At the r2SCAN+rVV10 level, C5H4AgN2O6Re (P21/c) shows an interlayer binding energy without relaxation of the isolated layer of 37.9 meV/Å², a bulk layer spacing d of 5.89 angstrom and a minimum interatomic separation between neighbouring layers of 1.60 angstrom. According to r2SCAN+rVV10, AgC3O2N4H3 (P-1) has an interlayer binding energy without relaxation of the isolated layer of 29.0 meV/Å², a bulk layer spacing d of 4.59 angstrom and a minimum interatomic separation between neighbouring layers of 2.12 angstrom. According to r2SCAN+rVV10, C5H4N2O5Pb (P21/c) has an interlayer binding energy without relaxation of the isolated layer of 40.1 meV/Å², a bulk layer spacing d of 3.15 angstrom and a minimum interatomic separation between neighbouring layers of 1.64 angstrom.